Formula & Space group & System & Method & Remark & Result & experimental value \\
\hline
substrate-free Hf$_{0.5}$Zr$_{0.5}$O$_2$ film 3 cation layers thick, cut parallel to the (101) plane of the tetragonal P42/nmc crystal & - & hkl referred to a 3.6×3.6×5.2 Å cell, Hf/Zr alternating planes, in-plane cell optimized but areas taken as cut, clean surfaces & HSE06 on r2SCAN+rVV10 geometries & not checked against measurements & specific surface energy (mean of both faces) 0.88 J m⁻² & - \\
unsupported 4-cation-layer slab model of the brookite TiO$_2$ (210) surface & - & Miller indices referred to a 9.2 × 5.4 × 5.1 Å cell, 4 H$_2$O adsorbed per 73 Å² surface cell on each side & r2SCAN on r2SCAN+rVV10 geometries & the same calculation in r2SCAN+rVV10 missed its lab check & specific surface energy (mean of both faces, relative to the crystal and free H2O at 0 K) -0.11 J m⁻²; E$_{ads}$ per H$_2$O on the clean slab (negative if exothermic) -1.155 eV & - \\
vacuum-separated HfO$_2$ (010) slab containing 6 cation planes and constructed from the antipolar orthorhombic structure (space group Pbca) & - & Miller indices referred to a 10.0 × 5.2 × 5.0 Å cell, clean surface & r2SCAN on r2SCAN+rVV10 geometries & not checked against measurements; it may have no barrier to the lower form; only metastable & specific surface energy (mean of both faces) 1.95 J m⁻²; relative energy with the bulk monoclinic (P21/c) phase set to zero 554.8 meV per cation; abs. face-to-face vacuum-level offset 0.00 eV & - \\
unsupported (01$\bar{1}$1)-oriented slab of 6 cation layers from the P-3m1 hexagonal polymorph of La$_2$O$_3$ & - & indexed on a 3.9 × 3.9 × 6.1 Å cell, 2×1 supercell, 3 O per face each replaced by 2 F, per 55 Å² cell & LDA on r2SCAN+rVV10 geometries & not checked against measurements & specific surface energy (mean of both faces, relative to the crystal and free HF and H2O at 0 K) -1.60 J m⁻²; energy relative to the bulk hexagonal (P-3m1) phase and free HF and H2O at 0 K -455.2 meV per cation; substitution energy per O replaced with 2 F, relative to the clean slab, with HF as reactant and H$_2$O as by-product (negative if exothermic) -2.795 eV; abs. face-to-face vacuum-level offset 0.00 eV & - \\
vacuum-separated ZrO$_2$ (100) slab containing 6 cation planes and constructed from the antipolar orthorhombic structure (space group Pbca) & - & Miller indices referred to a 10.1 × 5.3 × 5.1 Å cell, clean surface & HSE06 on r2SCAN+rVV10 geometries & not checked against measurements; it may have no barrier to the lower form; only metastable & specific surface energy (mean of both faces) 1.75 J m⁻²; relative energy with the bulk monoclinic (P21/c) phase set to zero 542.8 meV per cation; abs. face-to-face vacuum-level offset 0.00 eV & - \\
Co (501) & Fm$\bar{3}$m & non-reconstructed, misoriented from the (100) plane & LDA on rescaled PBEsol geometries & not checked against measurements & specific surface energy 3.38 J m⁻² & Co (Fm-3m): mean surface energy 1.95 J/m² (solid at melting point) \\
free-standing (101)-cut membrane of rutile-structured GeO$_2$ (P42/mnm) comprising 6 cationic layers & - & (2×1) surface cell, 2 × (O → NH) substitution per face per 46 Å² & PBEsol on r2SCAN+rVV10 geometries & not checked against measurements & specific surface energy (mean of both faces, relative to the crystal and free NH3 and H2O at 0 K) 1.40 J m⁻²; E$_{rel}$ (ref. bulk P42/mnm rutile + free NH$_3$ + free H$_2$O, T = 0 K) 336.6 meV per cation; energy per O-to-NH exchange on the clean film by reaction with NH$_3$ and loss of H$_2$O (products minus reactants) -0.304 eV & - \\
Ni & Fm-3m & (221) surface, unreconstructed, vicinal to (111) & r2SCAN+rVV10 on rescaled PBEsol geometries & not checked against measurements & specific surface energy 2.71 J m⁻² & Ni (Fm-3m): mean surface energy 2.28 J/m² (crystal-vapor) \\
free-standing (100)-cut membrane of rutile-structured SnO$_2$ (P42/mnm) comprising 6 cationic layers & - & 2×1 supercell, 3 HF adsorbed on each surface per 30 Å² cell & one-shot HSE06 on r2SCAN+rVV10 orbitals and geometries & not checked against measurements & specific surface energy (mean of both faces, relative to the crystal and free HF at 0 K) -0.69 J m⁻²; total energy minus the energies of bulk rutile (P42/mnm) and isolated HF at 0 K -216.7 meV per cation; E$_{ads}$ per HF on the clean slab (negative if exothermic) -1.283 eV & - \\
a free-standing (010) film of 10 cation layers cut from β (C2/m) Ga2O3 & - & indexed on a 12.2 × 3.0 × 5.8 Å cell, with 2 × (3 O replaced by 2 N) on each face per 69 Å² cell & PBEsol on r2SCAN+rVV10 geometries & not checked against measurements; it may have no barrier to the lower form; only metastable & specific surface energy (mean of both faces, relative to the crystal and free NH3 and H2O at 0 K) 2.80 J m⁻²; energy relative to the bulk β (C2/m) phase and free NH3 and H2O at 0 K 603.6 meV per cation; ΔE$_{rxn}$ for the bare film reacting with NH$_3$ to release H$_2$O, per 3 O exchanged for 2 N (negative = exothermic) 3.098 eV; abs. face-to-face vacuum-level offset 0.03 eV & - \\
Rh (210) & Fm$\bar{3}$m & non-reconstructed, misoriented from the (110) plane & r2SCAN+rVV10 on rescaled PBEsol geometries & not checked against measurements; run without spin, though a magnetic state lies lower & specific surface energy 3.17 J m⁻² & - \\
Pt (301) & Fm$\bar{3}$m & non-reconstructed, misoriented from the (100) plane & r2SCAN+rVV10 on rescaled PBEsol geometries & not checked against measurements & specific surface energy 2.46 J m⁻² & Pt (Fm-3m): mean surface energy 2.28 J/m² (at the melting point) \\